- orthorhombic tridymite (silicon(IV) oxide) (C222$_{1}$, #20), uniaxial [100] strain of +1.5%, laterally clamped: PBEsol+D3 E$_{strain}$ 0.549 meV/atom, tension-positive uniaxial stress 0.897 GPa
- YSc (P-6m2, #187), (0001) biaxial strain, ε = -2.4%: PET-MAD-S 1.6 (machine-learned potential) E$_{strain}$ 9.712 meV/atom, ⟨σ$_{∥}$⟩ (tension positive) -2.272 GPa
- A15 trimolybdenum silicide, under +4.5% shear between [110] and [001]: PET-OMAD-S (machine-learned potential) E$_{strain}$ 10.50 meV/atom, σ$_{shear}$ 5.277 GPa
- RuW$_{7}$ (Im-3m, #229), uniaxial [111] strain of +1.6%, laterally clamped: GFN1-xTB (tight binding) E$_{strain}$ 5.967 meV/atom, tension-positive uniaxial stress 6.664 GPa
- vacancy-ordered double perovskite Cs2TeCl6 (Fm-3m), +2% biaxial strain in the (001) plane, other dimensions held: r²SCAN E$_{strain}$ 2.038 meV/atom, ⟨σ$_{∥}$⟩ (tension positive) 0.462 GPa
- Si$_{11}$GeN$_{16}$ (P1, #1), uniaxially strained by +2% along [001]: PBEsol E$_{strain}$ 4.201 meV/atom, tension-positive uniaxial stress 6.435 GPa
- monoclinic InGaO$_{3}$, biaxially strained by +4.5% in the (010) plane, cell otherwise fixed: PET-OMat-S (machine-learned potential) E$_{strain}$ 43.61 meV/atom, ⟨σ$_{∥}$⟩ (tension positive) 10.94 GPa
- Sb$_{2}$SeTe$_{2}$, ultrathin sheet, biaxial in-plane strain ε = -0.8%: LDA E$_{strain}$ 1.055 meV/atom, average in-plane stress (tensile positive) -0.724 N/m
- BeGeP2 (I-42d), +3% uniaxial strain along [001], other dimensions held: SCAN E$_{strain}$ 8.054 meV/atom, tension-positive uniaxial stress 4.840 GPa
- yavapaiite-type BaSnP$_{2}$O$_{8}$, uniaxially strained by -1.5% along [010]: PBE E$_{strain}$ 1.559 meV/atom, tension-positive uniaxial stress -2.170 GPa
- MgZnO$_{2}$ (Pmn2$_{1}$, #31), (001) biaxial strain, ε = +0.8%: AM05 E$_{strain}$ 0.734 meV/atom, ⟨σ$_{∥}$⟩ (tension positive) 1.228 GPa
- Hf$_{4}$Al$_{2}$CN (P-3m1, #164), (0001) biaxial strain, ε = -1.6%: PET-OMat-S (machine-learned potential) E$_{strain}$ 7.350 meV/atom, ⟨σ$_{∥}$⟩ (tension positive) -4.718 GPa
- W$_{5}$Co$_{3}$Pt$_{2}$ (P4/mmm, #123), under +3% shear between [001] and [100]: PET-OMat-S (machine-learned potential) E$_{strain}$ 6.432 meV/atom, σ$_{shear}$ 4.858 GPa
- MgScGaO4 (R3m), +1.5% uniaxial strain along [0001]: PET-OMat-S (machine-learned potential) E$_{strain}$ 1.373 meV/atom, tension-positive uniaxial stress 2.450 GPa
- TiNiCu$_{2}$Al$_{8}$ (P422, #89), (110) biaxial strain, ε = -2.4%: EAM (force field) E$_{strain}$ 2.696 meV/atom, ⟨σ$_{∥}$⟩ (tension positive) -1.102 GPa
- ScAl$_{3}$O$_{6}$ (R3, #146), biaxially strained by -1.5% in the (0001) plane, cell otherwise fixed: rigid-ion Morse (force field) E$_{strain}$ 8.441 meV/atom, ⟨σ$_{∥}$⟩ (tension positive) -10.10 GPa
- InGaSSe, sheet, +1.5% biaxial strain in its plane: SevenNet-0 (machine-learned potential) E$_{strain}$ 2.949 meV/atom, average in-plane stress (tensile positive) 0.940 N/m
- hafnium titanate (HfTiO$_{4}$) (P2$_{1}$, #4), uniaxially strained by +3% along [001]: PET-OMat-S (machine-learned potential) E$_{strain}$ 7.488 meV/atom, tension-positive uniaxial stress 7.200 GPa
- Mg$_{3}$PAs (Pmm2, #25), biaxially strained by +3% in the (001) plane, cell otherwise fixed: PBE+D3 E$_{strain}$ 16.20 meV/atom, ⟨σ$_{∥}$⟩ (tension positive) 3.489 GPa
- WMo$_{2}$Pt$_{6}$ (C2/m, #12), uniaxially strained by -1.6% along [001]: PET-OMat-S (machine-learned potential) E$_{strain}$ 5.055 meV/atom, tension-positive uniaxial stress -6.629 GPa
- tetratantalum hafnium pentacarbide (HfTa$_{4}$C$_{5}$) (C2/m, #12), under +1.5% shear between [010] and [001]: PET-OMAD-S (machine-learned potential) E$_{strain}$ 1.662 meV/atom, σ$_{shear}$ 3.185 GPa
- ceria (CeO2) (Fm-3m), +1% biaxial strain in the (111) plane: CHGNet 0.3.0+D3(BJ) (machine-learned potential) E$_{strain}$ 1.506 meV/atom, ⟨σ$_{∥}$⟩ (tension positive) 1.903 GPa
- HfTiSe$_{2}$Te$_{2}$, ultrathin sheet, uniaxial strain of -1.2% in the sheet plane, transverse to the shortest primitive vector: PET-OMat-S (machine-learned potential) E$_{strain}$ 0.887 meV/atom, σ$_{2D}$ (uniaxial, tensile positive) -0.596 N/m
- palmierite-type Ba$_{3}$Nb$_{2}$O$_{8}$, uniaxially strained by +3% along [1-100]: MACE-MPA-0 (machine-learned potential) E$_{strain}$ 0.762 meV/atom, tension-positive uniaxial stress 0.586 GPa